Calculated properties

crystal & space group & theory & theoretical Eg [eV] \\
\hline
Ca4Fe4O11 & Pm & DFT (r2SCAN) & 0.9 \\
TlScCr2O8 & P-3m1 & hybrid DFT (HSE06) & 3.7 \\
Tl2Sr(SeO4)2 & R-3m & hybrid DFT (HSE06) & 5.1 \\
Si2ON2 (disilicon dinitride oxide) & Pnma & DFT (r2SCAN) & 5.6 \\